First-principles data

optB86b-vdW gives Ta at the Zr position in Ge3Hf3Zr2 in P63/mcm (1 out of 8) a near-Fermi-level density of states (DOS, window half-width ≈ 0.4 eV) of 0.520 states/eV per atom. HISS+SOC predicts that a (11-20) slab of ordered MgS0.5Te0.5 in R3m (film 10.6 angstroms in thickness) has an EA of 2.92 eV. HISS predicts that a (010) slab of BiFO2Pb in P21/m (film 7.7 angstroms in thickness) has an EA of 1.58 eV. HSE06 predicts that a (100) slab of Cd2SeTe2Zn in Cmc21 (film 19.8 angstroms in thickness) has an EA of 3.84 eV. r2SCAN gives Sb at the Se position in Ag3BrSe3Te in R3m (1 out of 12) a total spin magnetic moment of the cell of 1 μ_B and a maximum atom-resolved spin moment of 0.321 μ_B. r2SCAN predicts that a neutral vanadium-site vacancy (site 9 of 9) in S8V9 in P1 (34-atom host supercell) (remark: doubtful: the average over energy may be far from the value at the Fermi level itself, and can even change the other way) has a near-Fermi-level density of states (DOS, window half-width ≈ 0.4 eV) of 0.619 states/eV per atom. HSEsol predicts that a (100) slab of P2Pd8Sb in C2/m (film 7.1 angstroms in thickness) has a work function φ of 4.84 eV. vdW-DF-cx gives ordered Ba0.5Sr0.5As2F8 in C2/m (remark: doubtful: it includes the strain energy of another functional's geometry) an E_f of -2.61 eV atom⁻¹.